Q: What does r²SCAN give for M'-fergusonite holmium orthotantalate?
A: The εs is 15.8.

Q: What does r2SCAN+rVV10 give for Be(BF4)F (Cc, monoclinic)?
A: The εs is 3.4.

Task: estimate the GGA-PBEsol result for Ca2Mg2ZrN4 (R-3m, rhombohedral).
Answer: εs 71.7

Task: estimate the r²SCAN result for Ba(OH)F (Pmn2_1, orthorhombic).
Answer: εs 9.7

Task: estimate the r²SCAN result for β-FeP4 (C2/c).
Answer: εs 22.0

Task: estimate the r2SCAN+rVV10 result for tetragonal bismuthyl iodide.
Answer: εs 54.8

Q: What does r2SCAN+rVV10 give for Tl2SrCl4 (I4/mmm, tetragonal)?
A: The εs is 13.0.

Q: What does r2SCAN+rVV10 give for Tl2CdSnTe4 (I-42m, tetragonal)?
A: The εs is 28.3.

Task: estimate the r2SCAN+rVV10 result for potassium tetraselenoantimonate (I-43m, cubic).
Answer: εs 7.6

Q: What does r²SCAN give for carbon nitride imide (C2HN3)?
A: The εs is 7.1.

Task: estimate the r2SCAN+rVV10 result for Tl3Ag2BiTe4 (C2/m, monoclinic).
Answer: εs 44.8

Task: estimate the r²SCAN result for GaF3 (R-3c).
Answer: εs 6.1

Q: What does HSE give for K2(ClF4)(HF2) (P-1, triclinic)?
A: The εs is 6.1.

Task: estimate the r2SCAN+D4 result for Ta2O3Cl4 (C2/m, monoclinic).
Answer: εs 25.1

Q: What does r2SCAN+rVV10 give for KI2O5F (Pc, monoclinic)?
A: The εs is 10.5.

Q: What does r²SCAN give for Rb4Ba5W7O28 (P-4, tetragonal)?
A: The εs is 7.9.

Q: What does r2SCAN+rVV10 give for Pt2TeCl2 (Ibam, orthorhombic)?
A: The εs is 8.9.

Q: What does r²SCAN give for RbVB2O6 (P2_1/c, monoclinic)?
A: The εs is 6.4.

Task: estimate the r²SCAN result for LiYS2 (R-3m, rhombohedral).
Answer: εs 18.4

Task: estimate the r2SCAN+rVV10 result for BaHgBO3 (C2/m, monoclinic).
Answer: εs 9.7

Task: estimate the r2SCAN+rVV10 result for LiPF6 (R-3).
Answer: εs 3.5

Q: What does r2SCAN+rVV10 give for Fr2NaAsI6 (Fm-3m)?
A: The εs is 10.7.

Task: estimate the GGA-PBEsol result for ScAl3O6 (P1).
Answer: εs 6.2

Q: What does r2SCAN+rVV10 give for K3BAs2 (C2/c, monoclinic)?
A: The εs is 8.3.